Simulation summary

Rb₂PtC₂ [P3̄m1, no. 164], +3% equibiaxial strain in (0001), other strain components zero; PET-OMat-S (machine-learned potential); energy difference ΔE with respect to the unstrained lattice: 7.844 meV atom⁻¹; direction-averaged in-plane stress σ_ip (positive for tension): 1.440 GPa